{"compound": "tetragonal Al1 Cu2 Zn1", "space_group": "P4/mmm", "method": "r²SCAN", "reflectance trough wavelength [nm]": 740, "reflectivity at the dip [%]": 45}
{"compound": "cubic Co1 Ni3 Si8", "space_group": "Pm3̄m", "method": "r²SCAN", "reflectance trough wavelength [nm]": 740, "reflectivity at the dip [%]": 33}
{"compound": "monoclinic Cu1 Ge1 Mg2", "space_group": "P2₁/m", "method": "r²SCAN", "reflectance trough wavelength [nm]": 690, "reflectivity at the dip [%]": 53}
{"compound": "orthorhombic Ca1 In4 Pd2 Sr1", "space_group": "Amm2", "method": "r²SCAN", "reflectance trough wavelength [nm]": 580, "reflectivity at the dip [%]": 49}
{"compound": "tetragonal Ga1 Rh3 Si4 Y2", "space_group": "P4̄m2", "method": "r²SCAN", "reflectance trough wavelength [nm]": 550, "reflectivity at the dip [%]": 40}
{"compound": "orthorhombic Rh4 Sn4 Y3", "space_group": "Immm", "method": "r²SCAN", "reflectance trough wavelength [nm]": 420, "reflectivity at the dip [%]": 37}
{"compound": "BaSrGa2Si2", "space_group": "P-3m1", "method": "r²SCAN", "reflectance trough wavelength [nm]": 670, "reflectivity at the dip [%]": 33}
{"compound": "tetragonal Al1 Cu2 Ga1 Ni2 Zr2", "space_group": "P4̄m2", "method": "r²SCAN", "reflectance trough wavelength [nm]": 510, "reflectivity at the dip [%]": 40}
{"compound": "HgGaSbTe", "space_group": "R3m", "method": "r2SCAN+rVV10", "reflectance trough wavelength [nm]": 460, "reflectivity at the dip [%]": 37}
{"compound": "tetragonal Cr1 Mo1 Pt6", "space_group": "P4/mmm", "method": "r²SCAN", "reflectance trough wavelength [nm]": 600, "reflectivity at the dip [%]": 60}
{"compound": "Ti3Ir2In3", "space_group": "P-62m", "method": "r²SCAN", "reflectance trough wavelength [nm]": 460, "reflectivity at the dip [%]": 50}
{"compound": "tetragonal Pd1 Sb2 Y1", "space_group": "P4/nmm", "method": "r²SCAN", "reflectance trough wavelength [nm]": 530, "reflectivity at the dip [%]": 41}
{"compound": "LaPt2Sn2", "space_group": "P21/m", "method": "r²SCAN", "reflectance trough wavelength [nm]": 440, "reflectivity at the dip [%]": 37}
{"compound": "tetragonal Al1 Ca2 Ir4 Si3", "space_group": "P4̄m2", "method": "r²SCAN", "reflectance trough wavelength [nm]": 500, "reflectivity at the dip [%]": 46}
{"compound": "tetragonal Ag2 In1 Zn1", "space_group": "P4mm", "method": "r²SCAN", "reflectance trough wavelength [nm]": 510, "reflectivity at the dip [%]": 73}
{"compound": "orthorhombic Cu3 Sc4 Zn1", "space_group": "Pmmm", "method": "r²SCAN", "reflectance trough wavelength [nm]": 480, "reflectivity at the dip [%]": 34}
{"compound": "tetragonal Mo1 V2", "space_group": "I4/mmm", "method": "r²SCAN", "reflectance trough wavelength [nm]": 400, "reflectivity at the dip [%]": 54}
{"compound": "orthorhombic Ga1 Ni1 Pr1", "space_group": "Pnma", "method": "r²SCAN", "reflectance trough wavelength [nm]": 400, "reflectivity at the dip [%]": 47}
{"compound": "hexagonal Ni1 Si2 Zr6", "space_group": "P6̄2m", "method": "r²SCAN", "reflectance trough wavelength [nm]": 620, "reflectivity at the dip [%]": 51}
{"compound": "cubic CmPd₃", "space_group": "Pm3̄m", "method": "r²SCAN", "reflectance trough wavelength [nm]": 630, "reflectivity at the dip [%]": 35}
{"compound": "rhombohedral In1 Pd4 Sc2 Sn1", "space_group": "R3̄m", "method": "r²SCAN", "reflectance trough wavelength [nm]": 500, "reflectivity at the dip [%]": 31}
{"compound": "tetragonal Al2 Au1 Pt1", "space_group": "P4mm", "method": "r²SCAN", "reflectance trough wavelength [nm]": 460, "reflectivity at the dip [%]": 45}
{"compound": "tetragonal Mg2 Zn1 Zr2", "space_group": "I4/mmm", "method": "r²SCAN", "reflectance trough wavelength [nm]": 460, "reflectivity at the dip [%]": 52}
{"compound": "tetragonal Ni1 Pt1 Rh6", "space_group": "P4/mmm", "method": "r²SCAN", "reflectance trough wavelength [nm]": 420, "reflectivity at the dip [%]": 71}